Compound	Case	Method	Remark	Result
hydroxylated α-cristobalite SiO2(101) (single silanols, 4.9 OH/nm²)	band of the Si-O stretch of O bonded to Mo and Si (mixed with the Mo-O stretch of O bonded to Mo and Si; one mode per cell) at the reacting site after the step O-MoOCl3* + H2S → O-MoOCl2(SH)* + HCl (earlier: MoOCl4 binds at O-H and loses Cl as HCl), 1.6 nm² cell	rev-vdW-DF2	such values missed their lab check in r2SCAN+rVV10; the product may have lower forms	harmonic vibrational frequency 944 cm⁻¹
bare Ta(110)	ordered monolayer of the carboxylic acid C5H10O2 (R-COOH → RCOO* + ½ H2, R = butyl), 5.21 molecules per nm², 2 per cell	rev-vdW-DF2	this kind of calculation missed its lab check; such changes were mostly too negative; a carboxylate has bent over, and binds through its carbon too	work function difference (coated minus uncoated) -1.32 eV